First-principles data

formula, space group, theory, result
Y4SnSb3, Pm-3m, r²SCAN+rVV10, mean Bader effective charge QB of Y 1.70 e; mean Bader effective charge QB of Sn -1.65 e; mean Bader effective charge QB of Sb -1.71 e
ordered Sc3In0.5Al1.5, P2_1/m, DFT-r2SCAN, mean Bader effective charge QB of Sc 1.21 e; mean Bader effective charge QB of In -1.88 e; mean Bader effective charge QB of Al -1.80 e
Zr4ZnGa, I422, DFT-r2SCAN, mean Bader effective charge QB of Zr 0.69 e; mean Bader effective charge QB of Zn -1.22 e; mean Bader effective charge QB of Ga -1.42 e
Y4Mg5Ag, C2/m, DFT-r2SCAN, mean Bader effective charge QB of Y 1.13 e; mean Bader effective charge QB of Mg -0.48 e; mean Bader effective charge QB of Ag -2.13 e
BaSrMnCu2As2O2, I4mm, DFT-r2SCAN, mean Bader effective charge QB of Ba 1.41 e; mean Bader effective charge QB of Sr 1.49 e; mean Bader effective charge QB of Mn 1.42 e; mean Bader effective charge QB of Cu 0.18 e; mean Bader effective charge QB of As -0.96 e; mean Bader effective charge QB of O -1.37 e
ZrIrCuSn, F-43m, DFT-r2SCAN, mean Bader effective charge QB of Zr 1.62 e; mean Bader effective charge QB of Ir -1.73 e; mean Bader effective charge QB of Cu -0.16 e; mean Bader effective charge QB of Sn 0.27 e
CsRb2CrO4, I-42m, r²SCAN+U, mean Bader effective charge QB of Cs 0.86 e; mean Bader effective charge QB of Rb 0.85 e; mean Bader effective charge QB of Cr 2.06 e; mean Bader effective charge QB of O -1.16 e
Sr3ScZn4, P4/mmm, DFT-r2SCAN, mean Bader effective charge QB of Sr 1.22 e; mean Bader effective charge QB of Sc 1.41 e; mean Bader effective charge QB of Zn -1.26 e